Cu₂MgO₄ (Pca2₁) by DFT (r2SCAN) -> density 5.10 g/cm³, formation energy ΔE_cp relative to the most competing phases -11 meV/atom, cohesive energy 4.29 eV/atom